HSE06 run on yttrium orthotantalate in I41/amd, tetragonal finished: computed band gap = 6.05 eV [experiment: YTaO4 (phase not stated): optical gap = 5.0 eV (luminescence excitation spectrum)]
r2SCAN+rVV10 run on NiAl2O4 in Imma finished: average volume per atom = 9.2 Å^3/atom
r2SCAN+rVV10 run on MnHfF8 in C2/c, monoclinic finished: ρ_calc = 5.46 g/cm^3, energy relative to the most stable decomposition products = 41 meV per atom, energy of cohesion = 5.04 eV atom⁻¹
r2SCAN+U+rVV10 run on PbVO3 in P4mm finished: ρ_calc = 7.69 g/cm^3, energy relative to the most stable decomposition products = 1 meV per atom
HSE06 run on BaMnFe3O7 in Cc, monoclinic finished: computed min. direct gap = 2.97 eV, ρ_calc = 4.94 g/cm^3
PBEsol+U+V (U and V by linear response) run on Cs2NiPdF6 in P4/mmm, tetragonal, element: Pd finished: maximum local magnetic moment (PBEsol+U+V) = 1.73 μ_B
r2SCAN run on Fe3CrO6 in R3, rhombohedral finished: max. atomic moment = 3.75 μ_B, magnetisation μ0M = 0.24 T, energy by which FM order is favored over the best competing order = -300 meV per magnetic atom
r2SCAN run on Ba2SnWO6 in Fm-3m finished: fraction of tin s states at the valence band edge = 41 %
r2SCAN run on PbHg2F4 in P4/nmm, tetragonal finished: ΔEf = -1.83 eV atom⁻¹
r2SCAN run on MgTi2N in P-3m1 finished: magnetization M = 0.00 μ_B/atom
r2SCAN+rVV10 run on Ag5AsS4Br2 in Amm2, orthorhombic finished: ΔEf = -0.24 eV atom⁻¹
the RPA on formation and cohesion (on PBEsol's orbitals) run on KRh2P2 in I4/mmm, tetragonal finished: RPA formation energy = -0.69 eV atom⁻¹, RPA atomization energy per atom = 4.37 eV atom⁻¹